SevenNet-l3i5 (machine-learned potential) run on InGa2SbAs2 [P3m1] finished: volume = 27.6 Å³/atom